At the rev-vdW-DF2 level, rhombohedral GeSe (R3m) (remark: doubtful) shows a hole eff. mass (directional harmonic avg.) of 0.197 m_0.

At the PBEsol level, SiSn(112̄0) (No. 194) (3.8 Å thick) shows a workfunction of 4.80 eV.

At the HSE06 level, Cd₃SSeTe (No. 156) shows a theoretical minimum direct energy gap of 0.815 eV.

According to PBEsol, the (11-20) surface of GaAlNAs (P3m1) (5.4 Å film) has an average nearest-neighbor distance ⟨d_NN⟩ of 2.004 angstrom, a slab thickness d between the centres of the outermost atoms of 4.536 angstrom and a min. internuclear distance of 1.810 angstrom.

At the PBEsol level, the (11-20) surface of CdHgS2 (P3m1) (8.3 Å film) shows an average nearest-neighbor distance ⟨d_NN⟩ of 2.478 angstrom, a slab thickness d between the centres of the outermost atoms of 6.588 angstrom and a min. internuclear distance of 2.442 angstrom.

At the PBEsol level, MgCdHgTe₃ (No. 21) shows a CBM effective mass of 0.06 m_0.

At the PBE level, MnZnOS(112̄0) (No. 156) (5.5 Å thick) shows a total magnetic moment per atom of 1.25 μB/atom.

At the HSE06@PBE level, an ultrathin sheet of W₂S₃Se (No. 6) (1L) shows an ionisation energy of 5.71 eV.